Simulation summary

- Cs2RuCl5Br (I4mm, No. 107): DFT (PBEsol) density of states within about 0.4 eV of the Fermi level 0.456 states/eV per atom, spin polarisation near the Fermi level -92.00 %, largest spin moment on one atom 1.216 μB